Simulation summary

Within rMS-RPBEl, Ga$_\text{Pb}$ in Na$_2$PbI$_4$ (Cmmm, No. 65) (substituted fraction x = 1/4) is found to have a total magnetization of the cell of 1.002 μ_B and a maximum local spin moment of 0.323 μ_B.
Within MACE-MPA-0 (machine-learned potential), Ca2Zn4Al3Sn (C222) is found to have a polycrystalline shear wave velocity of 2.624 km/s and a Debye temperature derived from elastic moduli of 318.1 K.
Within r²SCAN+SOC, Mg$_3$IrCu$_2$ (10$\bar{1}$0) (P$\bar{3}$m1, No. 164) (t$_{film}$ = 11.4 Å) is found to have a work function φ of 3.79 eV.
Within PBEsol, Si$_4$CGe$_3$ (100) (I$\bar{4}$2m, No. 121) (t$_{film}$ = 7.9 Å) is found to have a work function φ of 4.79 eV.
Ni substituting for Au in PtAu2Zn (P4/mmm) (1 in 16) was studied in SCAN+rVV10, where its density of states N(E) averaged over approximately E$_F$ ± 0.4 eV equals 0.251 states/eV per atom.
Ta$_2$Nb$_2$CN$_3$ (11$\bar{2}$0) (P$\bar{3}$m1, No. 164) (t$_{film}$ = 4.6 Å) was studied in r²SCAN+SOC, where its density of states N(E) averaged over approximately E$_F$ ± 0.2 eV equals 0.477 states/eV per atom.
The (110) surface of CuPtSb (F-43m) (6.4 Å film) was studied in AM05, where its calculated band gap E$_g$ equals 0.00 eV.
Sc$_5$Te$_3$ (P6$_3$/mcm, No. 193) was studied in r²SCAN+SOC, where its density of states N(E) averaged over approximately E$_F$ ± 0.4 eV equals 0.811 states/eV per atom.
A (0001) film of CoPd (about 8 Å thick ({111} on the underlying cubic axes), with Ag for the outermost Pd) was studied in HSE06, where its net magnetization equals 1.02 Bohr magnetons per atom.
Within PBEsol+SOC, Nb$_\text{In}$ in tetragonal AgInS$_2$ (substituted fraction x = 1/10) is found to have a total magnetization of the cell of 1.923 μ_B, a maximum local spin moment of 1.095 μ_B and a max. abs. orbital moment on a single atom of 0.054 μ_B.
MnFe3Ni8 (C2) was studied in PBEsol, where its unit-cell edge length a equals 4.930 Å, its unit-cell parameter b equals 4.931 Å and its length of lattice vector c equals 10.95 Å.
Within PBEsol+DMFT, Ni$_\text{Mg}$ in Mg$_2$GeO$_4$ (I4$_1$/amd, No. 141) (substituted fraction x = 1/8) is found to have a largest screened d-shell local moment in the paramagnetic phase of 1.866 μ_B and a maximum equal-time d-shell moment of 1.902 μ_B.
The (101) surface of Zr5AlPb2 (I4/mcm) (9.9 Å film) was studied in r²SCAN+rVV10, where its work function φ equals 3.68 eV.
Within r2SCAN, V$_\text{Cd}^{0}$ (site 2 of 3) in ordered Cd$_{0.375}$Zn$_{0.625}$S$_{0.5}$Se$_{0.5}$ (P3m1, No. 156) (48-atom host supercell) (remark: doubtful: the moment doesn't fit the electron count, so bands are partly filled on this k-mesh) is found to have a calculated width of the largest electronic gap close to E$_F$ of 1.144 eV and a calculated energy gap between occupied and unoccupied states of 0.000 eV.
Within HSE06, Ni$_\text{i}^{0}$ in Pt$_3$NiAl$_5$ (P3m1, No. 156) (36-atom host supercell, chemical potentials taken from the elemental phases) (remark: doubtful: it includes the strain energy of another functional's geometry) is found to have an E$_f$ of -1.32 eV.
Within SevenNet-l3i5 (machine-learned potential), Zr$_2$CoSi (Pmc2$_1$, No. 26) is found to have a formation energy from the elements of -0.70 eV per atom.